DFT results

When CsIn₂NpI₆ in R3, no. 146 is calculated with r²SCAN+rVV10, the density-of-states mass of conduction electrons is 16 m₀, the conduction band effective density of states N_c at 300 K is 1.6e+21 per cm³, the energy offset of the next same-spin conduction band is 0.05 eV, the energy of the opposite-spin conduction band minimum above the CBM is 0.78 eV, the effective mass of holes is 0.73 m₀ and the density of states effective mass of holes is 0.43 m₀.
We ran r²SCAN+rVV10 on CaLa₅P₆ in C2/m, no. 12 and found that its V_zz(Ca) is 0.05 ×10²¹ V/m², its (V_xx − V_yy)/V_zz at the Ca site is 0.70, its absolute value of eQV_zz/h at the calcium nucleus is 0.046 MHz and its highest ν_NQR(Ca) is 0.009 MHz.